First-principles data

Crystal; Space group; Method; Result
Ba2O6ThTi; Fm-3m; r2SCANh; magnetic moment 0.0 μB/atom
Fe2GaLi; I4/mmm; r2SCAN; "density 6.35 g/cm³; cohesive energy 3.45 eV/atom; states at Fermi level 0.407 per eV per atom"
AcCoH6; R-3m; r2SCAN; magnetic moment 0.0 μB/atom
BiLi3O4; C2/m; r2SCAN; magnetic moment 0.0 μB/atom